Calculated properties

At the r²SCAN+rVV10 level, NaO [#221] (remark: doubtful: it includes the strain energy of another functional's geometry) shows an E − E(P-62m) of 533.3 meV per atom.

At the DFT (PBE) level, Cd$_6$S$_4$SeTe [#156] shows an E$_{form}$ of -0.62 eV/atom.

According to SevenNet-l3i5+D3(BJ) (machine-learned potential), CSi$_3$O$_8$ [#5] has a Hill-averaged shear modulus G$_H$ of 47.83 GPa and a Hill Young's modulus E$_H$ of 96.34 GPa.

According to DFT (PBE), Tm$_2$VIr$_5$C$_2$ [#127] has a lattice parameter along the a axis of 9.274 angstrom and a c of 3.295 angstrom.

At the DFT (PBEsol) level, chalcopyrite ZnSnSb$_2$ (ε_[001] = +0.8%, uniaxial) shows a lattice parameter along the a axis of 6.260 angstrom, a c of 12.72 angstrom, a theoretical density of 5.697 g/cm3, a mean nearest-neighbour distance of 2.678 angstrom, a shortest Zn–X distance (X in the first shell) of 2.628 angstrom and a first-shell Zn bond distance (max.) of 2.628 angstrom. In experiments on unstrained ZnSnSb2 (chalcopyrite, I-42d), a = 6.273, c = 12.546 Å (298 K) and the density is 5.752 g/cm³ (X-ray).

At the DFT (PBE) level, TiTaNb$_5$N$_7$ [#107] (at 2 GPa) shows a near-Fermi-level density of states (DOS, window half-width ≈ 0.4 eV) of 0.447 states/eV per atom.

At the BLYP level, elpasolite Cs$_2$LiLaI$_6$ (remark: without LO-TO splitting) shows a highest-frequency Γ mode without LO–TO splitting of 167 1/cm.

According to DFT-LDA, Ru$_2$CoNiAl$_4$ [#166] has an E$_{form}$ of -0.71 eV/atom.

At the PET-OMat-S (machine-learned potential) level, ordered Al$_{0.5}$Ga$_{1.5}$O$_3$ [#146] (+3% equibiaxial strain in (0001)) shows a V/N of 10.1 Å³/atom.

At the DFT (PBEsol) level, ordered YAl$_{0.5}$In$_{0.5}$N$_2$ [#160] shows an electron band mass of 0.36 m₀.

According to revTPSS, Zr2VRu3Si3 [Amm2] has a near-Fermi-level density of states (DOS, window half-width ≈ 0.2 eV) of 0.588 states/eV per atom, a spin polarization around the Fermi energy of 20.36 % and a highest spin magnetic moment among all atomic sites of 1.028 μB.

According to DFT (PBE), HfTa$_3$Si$_4$ [#6] has an E$_{form}$ of -0.50 eV/atom.